Compound, Symmetry, Theory, Result
monoclinic K₃USn₂S₆, C2/m, r2SCAN+rVV10, conduction-band density-of-states effective mass 13 mₑ; effective density of states at the conduction band edge at 300 K 1.1e+21 cm⁻³; splitting between the lowest CB and the next like-spin CB 0.00 eV; mh* 0.99 mₑ; mdh* 2.5 mₑ; effective density of states in the valence band at 300 K 9.8e+19 cm⁻³
Cu7PS6, P213, r2SCAN shifted to the HSE06 gap, "α_direct at λ = 589 nm 0.060 per μm; ideal solar cell efficiency η (thickness L = 0.5 μm, direct absorption) 11.3 %"
Hf3Cu4Si6, I4/mmm, r²SCAN, ρλ along the worst axis 45.5 ×10⁻¹⁶ Ω m²
orthorhombic LaCu₃Zn₂, Cmmm, r²SCAN, La 5d orbital occupancy per atom 2.8; barycentre of the filled part of the La 5d band referenced to the Fermi energy -2.21 eV; La 4f orbital occupancy per atom 0.2; barycentre of the filled part of the La 4f band referenced to the Fermi energy -2.14 eV; Cu 3d orbital occupancy per atom 9.8; barycentre of the filled part of the Cu 3d band referenced to the Fermi energy -3.10 eV